Calculated properties

Formula	Space group	System	Theory	Remark	Surface formation energy [J/m²]
Sc4ZrAu5	P4/m	(120) surface	r2SCAN	-	1.43
La3Ag	Pm-3m	(211) surface plane	r2SCAN+rVV10	perhaps lowered by a distortion	0.80